2H-WSe₂ (P63/mmc) doped on the W site to Ta/(Ta + W) = 12.5% (2.0×10²¹ cm⁻³), bulk layered crystal, periodic array of neutral dopants, at the undoped r2SCAN+rVV10 lattice, no spin-orbit coupling; TASK on r2SCAN+rVV10 geometries (remark: the same calculation in HSE06 missed its lab check); optical effective mass along c (undoped host with as many holes in rigid bands) 1.58 m_e; optical effective mass perpendicular to c (undoped host with as many holes in rigid bands) 0.708 m_e
4H-SiC (P63mc) with N on 2.08% of the C sites (1.0×10²¹ cm⁻³), periodic array of neutral dopants, site beside 4 Si (quasi-cubic), at the undoped r2SCAN lattice, site symmetry 3m, no spin-orbit coupling; HSE06 on r2SCAN geometries (remark: this method missed its lab check; another form is close in energy, and other methods may prefer it); optical effective mass along c (undoped host with as many electrons in rigid bands) 0.616 m_e; optical effective mass perpendicular to c (undoped host with as many electrons in rigid bands) 0.364 m_e